We ran PBEsol on InGa4AlNP5 in Cm and found that its longitudinal sound speed in the polycrystalline material is 6.090 km/s, its polycrystalline transverse sound velocity is 3.450 km/s and its Debye characteristic temperature from elastic data is 426.0 K.
We ran PBEsol on Zr6Ga2FeN3 in C2/m and found that its longitudinal sound speed in the polycrystalline material is 5.954 km/s, its polycrystalline transverse sound velocity is 3.249 km/s and its Debye characteristic temperature from elastic data is 432.9 K.
When ordered Ta1.5Nb0.5Ni in Amm2 is calculated with PBEsol, the longitudinal sound speed in the polycrystalline material is 4.680 km/s, the polycrystalline transverse sound velocity is 2.204 km/s and the Debye characteristic temperature from elastic data is 298.7 K.
We ran LDA on Sc3GaPb in Pm-3m and found that its longitudinal sound speed in the polycrystalline material is 4.524 km/s, its polycrystalline transverse sound velocity is 2.627 km/s and its Debye characteristic temperature from elastic data is 300.8 K.